half-Heusler ZrRuTe | PET-OMat-S (machine-learned potential) | formation enthalpy -0.68 eV atom⁻¹
PbHg₃ZnS₅ [R3m], at the lattice parameters of CdHg₃ZnS₅ | r2SCAN | min. optical phonon freq. at Γ (imag. as negative) -29.50 1/cm
LaHg₃Al [I4mm], -0.5% (001) biaxial strain | SevenNet-l3i5 (machine-learned potential) (remark: without LO-TO splitting) | highest-frequency Γ mode without LO–TO splitting 269 1/cm
zirconium silicate [P6₃mc] | MACE-MPA-0 (machine-learned potential) | formation enthalpy -3.06 eV atom⁻¹ [experiment: ZrSiO4 (zircon, I41/amd): formation enthalpy = -2031.5 kJ/mol (298 K)]
ScInAl2N4 [C2/m], at 4 GPa | PBEsol (remark: without LO-TO splitting) | highest-frequency Γ mode without LO–TO splitting 667 1/cm
ZrNb₂Mo [P4/mmm] | PBEsol | volume 17.9 Å3/atom
B3 beryllium sulfide | HSE03 | calculated energy gap 3.85 eV [experiment: band gap = 5.5 eV]
Ba₂PtCu [R3m] | LDA (remark: doubtful: it includes the strain energy of another functional's geometry) | formation enthalpy -0.36 eV atom⁻¹
NbZrSnSe₆ [R3] | rVV10 (remark: without LO-TO splitting) | highest-frequency Γ mode without LO–TO splitting 229 1/cm
VIrO₄ [Cmmm], at the lattice parameters of RuIrO₄ | mBEEF | electronic density of states near the Fermi level (within about 0.2 eV) 0.481 states/eV per atom | spin polarisation in the vicinity of the Fermi level 19.61 % | maximum spin magnetic moment on a single atom 1.217 Bohr magnetons
ordered InP₀.₆Sb₀.₄ [I-4m2] | r2SCAN | a-axis length 4.366 Å | c-axis length 30.71 Å | density ρ 5.166 g/cm^3 | mean distance to the closest neighbouring atom 2.652 Å
LaCuAlSi₂ [I-4m2] | r2SCAN+SOC | electronic density of states near the Fermi level (within about 0.2 eV) 0.397 states/eV per atom